Computed values

GGA-PBEsol run on FeCr2Se4 [C2/m], (010) surface, 5.4 Å film (remark: doubtful) finished: electron work function = 4.97 eV
GGA-PBEsol run on BLa2Pd4Pt2 [No. 139] finished: ΔEf = -0.82 eV/atom
r²SCAN run on IrNiSi [F-43m], (110) surface, 3.8 Å film finished: DOS within ~0.2 eV of EF = 1.151 states/eV per atom
PBEsol+DMFT run on NiO2Sb [No. 20], (010) slab, 8.4 Å film finished: long-time d-shell moment in the paramagnet (maximum over sites) = 0.889 Bohr magnetons, largest instantaneous d-shell magnetic moment = 1.059 Bohr magnetons
GGA-PBEsol run on Ge4Hf2Ta4TiV [No. 38] (remark: doubtful: the cell and its end members may not have kept one structure) finished: energy of mixing ΔE_mix (reference states: HfTiTa2Ge2 and HfVTa2Ge2, both in space group I4mm) = -1.635 meV atom⁻¹
PET-OMat-S (machine-learned potential) run on CsCaInBr6 [P312] finished: V/N = 42.5 Å3/atom
SOGGA run on CuHf2In [No. 139], (100) slab, 11.0 Å film finished: electron work function = 4.05 eV
PET-OMAD-S (machine-learned potential) run on AgAuSn8 [No. 21] finished: maximum zone-centre vibrational frequency of the computational cell = 146.8 1/cm, energy of mixing ΔE_mix (reference states: AuSn4 and AgSn4, both in space group Ccce) = 1.457 meV atom⁻¹
B3PW91 run on F3Li2Rb [No. 139], neutral point defect v_F (4-fold site), 30-atom cell finished: calculated largest energy gap near the Fermi level = 6.511 eV, calculated energy gap between occupied and unoccupied states = 2.345 eV, total spin moment ms of the cell = 1 Bohr magnetons, largest local spin magnetic moment μ_spin = 0.016 Bohr magnetons
PET-OMAD-S (machine-learned potential) run on InGa4As3Sb2 [R3m], (11-20) surface, 6.3 Å film finished: E_surf = 0.54 J/m2
HSE run on ordered Hg0.25Zn0.75Se0.125S0.875 [No. 1], middle pair finished: calculated largest energy gap near the Fermi level = 2.042 eV, calculated energy gap between occupied and unoccupied states = 2.042 eV, pair interaction energy E_int (negative values indicate attraction) = 0.065 eV
DFT-LDA run on AlCaMgPt2 [No. 119] finished: DOS within ~0.2 eV of EF = 0.410 states/eV per atom